Simulation summary

With r2SCAN+rVV10, we obtain for non-crystalline Zr0.95Hf0.05O2 (remark: a learned potential made the glass) a density of 5.750 g cm⁻³, an elastic modulus (E) of 143 GPa, an average cation coordination of 6.60, a mean bond length of 2.133 Å and an energy of formation ΔE_f of -3.66 eV atom⁻¹.

Calculations on non-crystalline La2O3-ZrO2 (40 mol% ZrO2, balance La2O3) with r2SCAN+rVV10 (remark: a learned potential made the glass) yield a density of 6.012 g cm⁻³, an elastic modulus (E) of 87.5 GPa, an average cation coordination of 6.42, a mean bond length of 2.385 Å and an energy of formation ΔE_f of -3.69 eV atom⁻¹.

Calculations on non-crystalline Hf0.83Lu0.12La0.05O1.915 with r2SCAN+rVV10 (remark: a learned potential made the glass) yield a density of 9.279 g cm⁻³, an elastic modulus (E) of 131 GPa, an average cation coordination of 6.42, a mean bond length of 2.146 Å and an energy of formation ΔE_f of -3.75 eV atom⁻¹.

With r2SCAN+rVV10, we obtain for non-crystalline Sn0.72In0.28O1.86 (remark: a learned potential made the glass) a density of 6.695 g cm⁻³, an elastic modulus (E) of 121 GPa, an average cation coordination of 5.90, a mean bond length of 2.098 Å and an energy of formation ΔE_f of -1.75 eV atom⁻¹.

Calculations on amorphous Ni50B35Ta15 with r2SCAN meta-GGA (remark: a learned potential made the glass) yield a density of 10.06 g cm⁻³, a CN_avg of 11.5, a mean bond length of 2.388 Å and an energy of formation ΔE_f of -0.229 eV atom⁻¹.

With r2SCAN+rVV10, we obtain for non-crystalline S63Si37 (remark: a learned potential made the glass) a density of 1.686 g cm⁻³, an elastic modulus (E) of 13.4 GPa, a CN_avg of 2.75, a mean bond length of 2.157 Å and an energy of formation ΔE_f of -0.572 eV atom⁻¹.

Calculations on non-crystalline Hf0.71La0.29OxNy (N/(N+O) = 0.44) with r2SCAN+rVV10 (remark: a learned potential made the glass) yield a density of 8.696 g cm⁻³, an elastic modulus (E) of 120 GPa, an average cation coordination of 5.98, a mean bond length of 2.258 Å and an energy of formation ΔE_f of -2.81 eV atom⁻¹.

With r2SCAN+rVV10, we obtain for non-crystalline Si0.51Y0.25Al0.24OxNy (N/(N+O) = 0.46) (remark: a learned potential made the glass) a density of 3.627 g cm⁻³, an elastic modulus (E) of 142 GPa, an average cation coordination of 4.66, a mean bond length of 1.959 Å and an energy of formation ΔE_f of -2.35 eV atom⁻¹.

Calculations on non-crystalline Si0.94Na0.06O1.91 with r2SCAN+rVV10 (remark: a learned potential made the glass) yield a density of 2.234 g cm⁻³, an elastic modulus (E) of 67.4 GPa, an average cation coordination of 4.04, a mean bond length of 1.679 Å and an energy of formation ΔE_f of -2.94 eV atom⁻¹.

With r2SCAN meta-GGA, we obtain for a-B23Co77 (remark: a learned potential made the glass) a density of 8.304 g cm⁻³, a CN_avg of 12.1, a mean bond length of 2.383 Å and an energy of formation ΔE_f of 0.0210 eV atom⁻¹.

Calculations on non-crystalline ZnO-Ga2O3-WO3-SiO2 (23.1 mol% WO3, 15.6 mol% Ga2O3 and 10.4 mol% SiO2, balance ZnO) with r2SCAN+rVV10 (remark: a learned potential made the glass) yield a density of 5.525 g cm⁻³, an elastic modulus (E) of 73.6 GPa, an average cation coordination of 4.46, a mean bond length of 1.890 Å and an energy of formation ΔE_f of -2.04 eV atom⁻¹.

Calculations on non-crystalline Nb2O5-HfO2-La2O3 (40 mol% HfO2 and 20 mol% La2O3, balance Nb2O5) with r2SCAN+rVV10 (remark: a learned potential made the glass) yield a density of 6.098 g cm⁻³, an elastic modulus (E) of 90.9 GPa, an average cation coordination of 6.31, a mean bond length of 2.169 Å and an energy of formation ΔE_f of -3.31 eV atom⁻¹.

With r2SCAN+rVV10, we obtain for non-crystalline La2O3-Ta2O5-TiO2-HfO2 (27.9 mol% TiO2, 24.8 mol% Ta2O5 and 17.1 mol% HfO2, balance La2O3) (remark: a learned potential made the glass) a density of 6.865 g cm⁻³, an elastic modulus (E) of 92.5 GPa, an average cation coordination of 6.43, a mean bond length of 2.234 Å and an energy of formation ΔE_f of -3.49 eV atom⁻¹.

With r2SCAN+rVV10, we obtain for non-crystalline Ge18S44Si6Te32 (remark: a learned potential made the glass) a density of 3.773 g cm⁻³, an elastic modulus (E) of 17.8 GPa, a CN_avg of 2.52, a mean bond length of 2.379 Å and an energy of formation ΔE_f of -0.213 eV atom⁻¹.

With r2SCAN+rVV10, we obtain for non-crystalline TiO2-Bi2O3-PbO (28.6 mol% PbO and 14.3 mol% Bi2O3, balance TiO2) (remark: a learned potential made the glass) a density of 6.635 g cm⁻³, an elastic modulus (E) of 62.5 GPa, an average cation coordination of 5.47, a mean bond length of 2.173 Å and an energy of formation ΔE_f of -2.45 eV atom⁻¹.

Calculations on amorphous As20Ag18S62 with r2SCAN+rVV10 (remark: a learned potential made the glass) yield a density of 3.944 g cm⁻³, an elastic modulus (E) of 23.7 GPa, a CN_avg of 3.07, a mean bond length of 2.409 Å and an energy of formation ΔE_f of -0.0184 eV atom⁻¹.

With r2SCAN meta-GGA, we obtain for a-B13Co20Fe62Ta5 (remark: a learned potential made the glass) a density of 8.440 g cm⁻³, a CN_avg of 12.5, a mean bond length of 2.522 Å and an energy of formation ΔE_f of 0.0404 eV atom⁻¹.

With r2SCAN+rVV10, we obtain for non-crystalline Ge14Sb28Se58 (remark: a learned potential made the glass) a density of 4.959 g cm⁻³, an elastic modulus (E) of 19.6 GPa, a CN_avg of 2.62, a mean bond length of 2.562 Å and an energy of formation ΔE_f of -0.175 eV atom⁻¹.

Calculations on non-crystalline As0.2Sb0.5Te0.3 with r2SCAN+rVV10 (remark: a learned potential made the glass) yield a density of 5.952 g cm⁻³, an elastic modulus (E) of 28.8 GPa, a CN_avg of 2.89, a mean bond length of 2.826 Å and an energy of formation ΔE_f of 0.0704 eV atom⁻¹.

With r2SCAN meta-GGA, we obtain for a-Al16B15Co20Fe49 (remark: a learned potential made the glass) a density of 6.774 g cm⁻³, a CN_avg of 12.2, a mean bond length of 2.503 Å and an energy of formation ΔE_f of -0.0506 eV atom⁻¹.

With r2SCAN+rVV10, we obtain for non-crystalline Si0.65Mg0.35OxNy (N/(N+O) = 0.3) (remark: a learned potential made the glass) a density of 2.825 g cm⁻³, an elastic modulus (E) of 128 GPa, an average cation coordination of 4.23, a mean bond length of 1.820 Å and an energy of formation ΔE_f of -2.37 eV atom⁻¹.

With r2SCAN+rVV10, we obtain for non-crystalline As9Se51Te40 (remark: a learned potential made the glass) a density of 5.001 g cm⁻³, an elastic modulus (E) of 16.0 GPa, a CN_avg of 2.17, a mean bond length of 2.569 Å and an energy of formation ΔE_f of 0.0751 eV atom⁻¹.

Calculations on non-crystalline Ta2O5-Nb2O5-La2O3 (34 mol% Nb2O5 and 9 mol% La2O3, balance Ta2O5) with r2SCAN+rVV10 (remark: a learned potential made the glass) yield a density of 6.232 g cm⁻³, an elastic modulus (E) of 77.4 GPa, an average cation coordination of 5.77, a mean bond length of 2.021 Å and an energy of formation ΔE_f of -3.02 eV atom⁻¹.

With r2SCAN+rVV10, we obtain for non-crystalline As25Sb15Se25Te35 (remark: a learned potential made the glass) a density of 5.261 g cm⁻³, an elastic modulus (E) of 18.4 GPa, a CN_avg of 2.48, a mean bond length of 2.648 Å and an energy of formation ΔE_f of 0.00598 eV atom⁻¹.

Calculations on non-crystalline ZnO-WO3-In2O3-GeO2 (20.7 mol% WO3, 6.2 mol% GeO2 and 3.6 mol% In2O3, balance ZnO) with r2SCAN+rVV10 (remark: a learned potential made the glass) yield a density of 5.943 g cm⁻³, an elastic modulus (E) of 71.3 GPa, an average cation coordination of 4.52, a mean bond length of 1.950 Å and an energy of formation ΔE_f of -1.81 eV atom⁻¹.

Calculations on non-crystalline B10Ir30N7W53 with r2SCAN meta-GGA (remark: a learned potential made the glass) yield a density of 18.28 g cm⁻³, a CN_avg of 11.3, a mean bond length of 2.711 Å and an energy of formation ΔE_f of 0.0535 eV atom⁻¹.

With r2SCAN meta-GGA, we obtain for a-B17Cu10Fe15W58 (remark: a learned potential made the glass) a density of 15.34 g cm⁻³, a CN_avg of 12.2, a mean bond length of 2.667 Å and an energy of formation ΔE_f of 0.239 eV atom⁻¹.

With r2SCAN+rVV10, we obtain for non-crystalline Ge21Se50Te29 (remark: a learned potential made the glass) a density of 4.647 g cm⁻³, an elastic modulus (E) of 15.1 GPa, a CN_avg of 2.44, a mean bond length of 2.482 Å and an energy of formation ΔE_f of -0.0861 eV atom⁻¹.

With r2SCAN meta-GGA, we obtain for a-B10C5Fe85 (remark: a learned potential made the glass) a density of 7.434 g cm⁻³, a CN_avg of 12.3, a mean bond length of 2.515 Å and an energy of formation ΔE_f of 0.102 eV atom⁻¹.

Calculations on amorphous Fe62B18Co15Si5 with r2SCAN meta-GGA (remark: a learned potential made the glass) yield a density of 7.349 g cm⁻³, a CN_avg of 12.1, a mean bond length of 2.461 Å and an energy of formation ΔE_f of -0.0108 eV atom⁻¹.

With r2SCAN+rVV10, we obtain for non-crystalline Ge13Sb25Se37Te25 (remark: a learned potential made the glass) a density of 5.164 g cm⁻³, an elastic modulus (E) of 18.0 GPa, a CN_avg of 2.62, a mean bond length of 2.648 Å and an energy of formation ΔE_f of -0.111 eV atom⁻¹.

With r2SCAN+rVV10, we obtain for non-crystalline In7Sb35Se44Si14 (remark: a learned potential made the glass) a density of 4.849 g cm⁻³, an elastic modulus (E) of 22.8 GPa, a CN_avg of 2.85, a mean bond length of 2.604 Å and an energy of formation ΔE_f of -0.221 eV atom⁻¹.